First-principles data

r²SCAN+rVV10 predicts that PmNaK2Br6 (#14) has a distance to the next valence band of 0.00 eV.

r²SCAN+U+rVV10 predicts that RbHg2MnBr8 (P-1) has a mean electron mass of 1.60 electron masses.

r²SCAN predicts that In4AgPtSr2 (#38) has a unscreened plasma energy of free electrons of 4.30 eV, a least unscreened plasma energy over polarisations of 3.80 eV, a lowest plasmon of 10.85 eV, a plasmonic quality −ε1/ε2 at 633 nm of 0.08, a sunlight absorbed by an opaque piece of 39 % and a daylight through a 10 nm film of 26 %.

r²SCAN predicts that Al2InPt9 (#123) has a mean Bader charge (Pt) of -0.61 e, a mean Bader charge (In) of 1.12 e and a mean Bader charge (Al) of 2.18 e.

r²SCAN gives Zn4Pt3Rh (#123) a bulk modulus of 198 GPa.

r²SCAN gives BiAu6Ag5 (#71) a volume of 18.4 Å³ per atom.

r²SCAN gives Sc4PS3 (#221) an absorption of a small sphere in water (400 to 700 nm) of 29 μm²/μm³ and an absorption of a small sphere in water (700 to 1350 nm) of 15 μm²/μm³.

r²SCAN+rVV10 shifted to the HSE06 gap gives Ca2CdSb2 (Pnma) a refractive index at long wavelengths of 3.33, an electronic permittivity of 11.1, a refractive index at 589 nm of 4.40, a birefringence at long wavelengths of 0.162, a birefringence at 589 nm of 0.589 and an onset of direct absorption at 1 per μm of 1.32 eV.